Simulation summary

TiAu3Zn2 (110) surface [No. 123], 10.8 Å slab
functional: r²SCAN+D3(BJ)-ATM
surface energy σ: 1.36 J/m2